Calculated properties

- CsSrBr3(11-20) surface in #161, t_film = 4.2 Å: PBEsol EA 2.22 eV
- Na2TlPS4 in I-42m, (100) surface, 14.1 Å film: HSE06 specific surface energy 0.25 J/m²
- UAsTe in #129, substitutional Bi on the Te site, 1 out of 8: rMS-RPBEl (remark: doubtful: it includes the strain energy of another functional's geometry) ΔE_sub 1.25 eV
- PtCo3 in #69: r²SCAN volume 12.1 Å^3/atom
- HfAgZn(11-20) surface in #187, t_film = 11.3 Å: PET-MAD-S 1.6 (machine-learned potential) specific surface energy 1.67 J/m²
- Sc3Te4 in Cmmm, neutral Te-on-Sc antisite (site 2 of 2), 28-atom cell, Sc-rich: MACE-MPA-0 (machine-learned potential) E_f 5.12 eV
- Mn4ZnN3 in #194: LDA mean density of states in a window of roughly ±0.4 eV centred on E_F 0.652 states/eV per atom, spin polarization near E_F -17.64 %, largest single-site spin moment (m_max) 2.319 μB
- Al8PAs6Sb in Pmm2, Te substituting for Sb, 1 in 4: mTASK calculated largest gap near E_F 2.024 eV, calculated ε(lowest unoccupied) − ε(highest occupied) 0.000 eV